When trigonal PtPb2 (space group #164) is calculated with DFT-LDA, the density of states N(E) averaged over approximately EF ± 0.2 eV is 0.460 states/eV per atom, the Fermi-surface average of vF is 9.614 10⁵ m/s, the isotropic shear modulus μ (Hill approximation) is 15.22 GPa, the VRH-averaged elastic modulus E is 42.20 GPa, the single-crystal elastic constant C11 is 77.35 GPa and the single-crystal elastic constant C12 is 45.94 GPa.
We ran r2SCAN+D3(BJ) on trigonal SnReS2Se2 (space group #156) and found that its density of states N(E) averaged over approximately EF ± 0.2 eV is 0.352 states/eV per atom.
We ran LDA+SOC on tetragonal Zr2OsCu (space group #123) (+1.6% [110] uniaxial strain) (remark: doubtful: the differences between the cells may be largely numerical noise or rounding) and found that its density of states N(E) averaged over approximately EF ± 0.2 eV is 0.823 states/eV per atom and its Fermi-surface average of vF is 3.156 10⁵ m/s.
When BaPbO2S (space group P4/mmm) is calculated with WC (remark: doubtful), the density of states N(E) averaged over approximately EF ± 0.2 eV is 0.290 states/eV per atom.
We ran DFT (PBEsol) on hexagonal MnN (space group #194) (remark: not the ground state) and found that its density of states N(E) averaged over approximately EF ± 0.2 eV is 0.918 states/eV per atom, its Fermi-surface average of vF is 2.195 10⁵ m/s, its spin polarization around the Fermi energy is 27.19 %, its largest on-site spin moment is 1.550 μB and its relative energy vs. the wurtzite polymorph is -49.35 meV per atom. When MnN (θ, tetragonally distorted rocksalt, I4/mmm) is measured, the ordered moment is 3.3 μB (for Mn, 298 K, neutron powder diffraction).
We ran DFT (r2SCAN) on monoclinic Nb2W2Mo (space group #8) ((001) biaxial strain, ε = -3%) and found that its density of states N(E) averaged over approximately EF ± 0.2 eV is 0.474 states/eV per atom, its strain energy is 28.44 meV per atom and its average in-plane normal stress (+ tensile, − compressive) is -9.202 GPa.
When HfN (space group F-43m) (-1% biaxial strain in the (110) plane) is calculated with DFT (PBE), the density of states N(E) averaged over approximately EF ± 0.2 eV is 0.317 states/eV per atom and the Fermi-surface average of vF is 7.475 10⁵ m/s.
When SrBaRhO4 (space group I4mm) is calculated with DFT (PBEsol) (remark: doubtful), the density of states N(E) averaged over approximately EF ± 0.2 eV is 0.539 states/eV per atom, the spin polarization around the Fermi energy is -28.06 % and the largest on-site spin moment is 0.524 μB.
We ran DFT (PBE) on monoclinic Ni4GeSi3 (space group #6) (-0.8% [001] uniaxial strain) and found that its density of states N(E) averaged over approximately EF ± 0.2 eV is 0.291 states/eV per atom, its strain energy is 0.258 meV per atom and its axial stress under uniaxial loading (tensile positive) is -0.998 GPa.
When hexagonal AgPb2 (space group #191) is calculated with DFT (PBE), the density of states N(E) averaged over approximately EF ± 0.2 eV is 0.516 states/eV per atom and the Fermi-surface average of vF is 8.401 10⁵ m/s.
When tetragonal TaRuCo2 (space group #123) (+5.4% shear, axes [110] and [001]) is calculated with DFT (PBE), the density of states N(E) averaged over approximately EF ± 0.2 eV is 1.080 states/eV per atom, the Fermi-surface average of vF is 3.104 10⁵ m/s, the strain energy is 20.19 meV per atom and the shear stress component is 9.254 GPa.
When SrCaNb2O6 (space group Fm-3m) is calculated with DFT (PBEsol), the density of states N(E) averaged over approximately EF ± 0.2 eV is 0.242 states/eV per atom, the isotropic shear modulus μ (Hill approximation) is 76.75 GPa, the VRH-averaged elastic modulus E is 203.1 GPa, the single-crystal elastic constant C11 is 383.7 GPa, the single-crystal elastic constant C12 is 94.89 GPa and the single-crystal elastic constant C44 is 48.85 GPa.
When cubic YPtCu4 (space group #216) is calculated with DFT (PBE), the density of states N(E) averaged over approximately EF ± 0.2 eV is 0.649 states/eV per atom.
We ran DFT (PBE) on orthorhombic V2S5 (space group #65) (initially P2/m) and found that its density of states N(E) averaged over approximately EF ± 0.2 eV is 0.517 states/eV per atom, its spin polarization around the Fermi energy is 14.55 %, its largest on-site spin moment is 0.635 μB and its E − E(Cmmm) is 0.00 meV per atom.
We ran DFT (PBEsol) on rhombohedral ZrWN2 (space group #166) and found that its density of states N(E) averaged over approximately EF ± 0.2 eV is 0.452 states/eV per atom and its Fermi-surface average of vF is 6.236 10⁵ m/s.
We ran revTPSS on orthorhombic Pt2GeSi (space group #26) ((001) biaxial strain, ε = +1%) and found that its density of states N(E) averaged over approximately EF ± 0.2 eV is 0.237 states/eV per atom.
We ran DFT-LDA on hcp In and found that its density of states N(E) averaged over approximately EF ± 0.2 eV is 0.471 states/eV per atom.
We ran rev-vdW-DF2 on hexagonal CrPI (space group #187) (in the unit cell of MoPI) and found that its density of states N(E) averaged over approximately EF ± 0.2 eV is 0.795 states/eV per atom, its spin polarization around the Fermi energy is 16.07 % and its largest on-site spin moment is 3.189 μB.
When SnCSi (space group Cm) is calculated with DFT (PBE), the density of states N(E) averaged over approximately EF ± 0.2 eV is 0.201 states/eV per atom.
When cubic InFeO3 (space group #221) is calculated with DFT (PBE), the density of states N(E) averaged over approximately EF ± 0.2 eV is 0.450 states/eV per atom, the spin polarization around the Fermi energy is -52.12 % and the largest on-site spin moment is 2.431 μB.
We ran DFT-LDA on tetragonal HgBr (space group #141) and found that its density of states N(E) averaged over approximately EF ± 0.2 eV is 0.642 states/eV per atom.
When tetragonal MgLa2Ge2 (space group #127) (-1% [110] uniaxial strain) is calculated with DFT-LDA, the density of states N(E) averaged over approximately EF ± 0.2 eV is 0.391 states/eV per atom.
We ran DFT-LDA on δ-TiH2 (space group Fm-3m) (+2.4% uniaxial strain along [111], other dimensions held) and found that its density of states N(E) averaged over approximately EF ± 0.2 eV is 0.566 states/eV per atom, its Fermi-surface average of vF is 1.836 10⁵ m/s, its strain energy is 1.575 meV per atom and its axial stress under uniaxial loading (tensile positive) is 3.515 GPa.
We ran LDA (VWN) on monoclinic W4MoN5 (space group #8) (at 8 gigapascals) and found that its density of states N(E) averaged over approximately EF ± 0.2 eV is 0.517 states/eV per atom.